Simulation summary

Within r²SCAN+rVV10, Hf₀.₅Zr₀.₅O₂ with the monoclinic P21/c structure, Al acceptors on 6.25% of the cation sublattice, O-site vacancies (1.56%) providing charge compensation (stress-free, one quasi-random Hf15Zr15Al2O63 cell) is found to have an average dynamical charge of Al, Born (transverse) of 3.33 e, an average dynamical charge of Hf, Born (transverse) of 5.11 e, an average dynamical charge of Zr, Born (transverse) of 5.21 e and an average dynamical charge of O, Born (transverse) of -2.56 e.